First-principles data

r²SCAN run on BaTi2O5 (Pnma, No. 62) finished: frequency of the strongest IR mode = 262 cm⁻¹, IR intensity of the most intense mode = 2369 km/mol, combined IR intensity of all vibrational modes = 10134 km/mol, highest polar LO phonon frequency = 912 cm⁻¹